First-principles data

amorphous SiO2 with 4.1 OH per nm², reaction Mo(CO)6 → Mo(CO)5* + CO at a full inhibitor layer of (dimethylamino)trimethylsilane (bound by SiMe3(NMe2) + H* → SiC3H9* + C2H7N; 2.8 per nm²), less one molecule per cell,, 1.45 nm² cell by r2SCAN+rVV10 (remark: one patch of a glass that a learned potential made; the slab has a lower form) => dTS(Mo–O), reacting atoms 3.05 angstrom, dTS(Mo–C), reacting atoms 3.15 angstrom
amorphous MoO3 with an OH density of 4.1 nm⁻², as a model of native Mo oxide, reaction MoCl5 → MoCl4* + Cl* at a full inhibitor layer of 3-hexyne (bound by hexyne + H* → C6H11*; 2.7 per nm²), supercell area of 1.46 nm² by r2SCAN+rVV10 (remark: an unconfirmed saddle; may be too low, as electrons probably enter the slab's coarsely sampled conduction band; one patch of a glass that a learned potential made) => transition-state Mo-O distance of the reacting pairs, shorter of the two 1.71 angstrom, reacting Mo-O distance at the transition state (longer of two) 2.48 angstrom, transition-state Cl-Mo distance of the reacting pairs, shorter of the two 2.32 angstrom, reacting Cl-Mo distance at the transition state (longer of two) 3.31 angstrom
W (110), bare, reaction [C2H3O2]* + MoF6 → F* + [C2H3O2]MoF5* at a full inhibitor layer of acetic acid (bound by AcOH → C2H3O2* + ½ H2; 7.4 per nm²), supercell area of 1.48 nm² by r2SCAN+rVV10 => dTS(Mo–O), reacting atoms 2.20 angstrom, dTS(Mo–F), reacting atoms 2.03 angstrom, dTS(F–W), reacting atoms 2.85 angstrom, dTS(O–W), reacting atoms 4.55 angstrom
a-Al2O3 with a surface OH coverage of 7.2 per nm², reaction [C2H5O]* + MoO2Cl2 → Cl* + [C2H5O]MoO2Cl at a full inhibitor layer of ethanol (bound by EtOH + OH* → C2H5O* + H2O; 5.4 per nm²), supercell area of 1.11 nm² by r2SCAN+rVV10 (remark: an unconfirmed saddle; one patch of a glass that a learned potential made; the slab has a lower form) => dTS(Mo–O), reacting atoms 1.88 angstrom, dTS(Cl–Al), reacting atoms 2.93 angstrom, dTS(Mo–Cl), reacting atoms 2.63 angstrom, dTS(O–Al), reacting atoms 3.82 angstrom
a-HfO2 with a surface OH coverage of 6.7 per nm², reaction MoCl5 → MoCl4* + Cl* at a full inhibitor layer of acetic acid (bound by AcOH + OH* → C2H3O2* + H2O; 6.7 per nm²), less one molecule per cell,, supercell area of 1.19 nm² by r2SCAN+rVV10 (remark: an unconfirmed saddle; one patch of a glass that a learned potential made) => dTS(Mo–O), reacting atoms 2.69 angstrom, dTS(Cl–Hf), reacting atoms 3.52 angstrom, dTS(Mo–Cl), reacting atoms 2.43 angstrom, dTS(O–Hf), reacting atoms 1.91 angstrom
NH2/NH-terminated amorphous Si3N4 (4.3 NH2/nm², 4.3 NH/nm²), reaction [C5H9O2]* + MoO2Cl2 → Cl* + [C5H9O2]MoO2Cl at a full inhibitor layer of pivalic acid (bound by tBuCOOH + NH2* → C5H9O2* + NH3; 3.4 per nm²), supercell area of 1.16 nm² by r2SCAN+rVV10 (remark: an unconfirmed saddle; one patch of a glass that a learned potential made; the slab has a lower form) => dTS(Mo–O), reacting atoms 2.26 angstrom, dTS(Cl–Si), reacting atoms 2.54 angstrom, dTS(Mo–Cl), reacting atoms 2.45 angstrom, dTS(O–Si), reacting atoms 2.28 angstrom
TiN (100), bare, reaction [C4H7O]* + Mo(NtBu)2(NMe2)2 → NMe2* + [C4H7O]Mo(NtBu)2(NMe2)* (Mo(NtBu)2(NMe2)2 = bis(tert-butylimido)bis(dimethylamido)molybdenum) at a full inhibitor layer of butanal (bound by butanal → C4H7O* + ½ H2; 5.6 per nm²), less one molecule per cell,, supercell area of 1.78 nm² by r2SCAN+rVV10 (remark: an unconfirmed saddle) => dTS(Mo–O), reacting atoms 3.09 angstrom, dTS(N–Ti), reacting atoms 2.43 angstrom, dTS(Mo–N), reacting atoms 2.56 angstrom
Mo (110), bare, reaction MoO2Cl2 → MoOCl2* + O* at a full inhibitor layer of CF3COOH (bound by CF3COOH → C2OF3* + O* + ½ H2; 3.9 per nm²), supercell area of 1.54 nm² by r2SCAN+rVV10 (remark: its electronic state is in doubt) => transition-state Mo-O distance of the reacting pairs, shorter of the two 2.13 angstrom, reacting Mo-O distance at the transition state (longer of two) 2.90 angstrom